* O vacancy with 2 La in place of 2 Hf beside it near the interface of amorphous HfO2 on monolayer WS2, depth in a-HfO2 = 1.1 Å, relative to interface 1: r²SCAN+rVV10 (remark: one site in one model; shallow levels aren't counted; a nearby site is lower; a lower state of another sort isn't counted) stable charge state q for all Fermi levels in the gap of the WS2 monolayer 0.00 e